- ordered AlP₀.₆Sb₀.₄ in No. 160, neutral point defect Va_Sb (site 1 of 2), calculated in a cell of 40 atoms: DFT (PBE) (remark: doubtful: the moment doesn't fit the electron count, so bands are partly filled on this k-mesh) total magnetic moment per cell 0.778 μ_B, largest single-site spin moment (m_max) 0.051 μ_B
- SnSi₂CGe₂ in No. 156, neutral point defect Va_Sn, calculated in a cell of 24 atoms: DFT-LDA total magnetic moment per cell 0.000 μ_B, largest single-site spin moment (m_max) 0.000 μ_B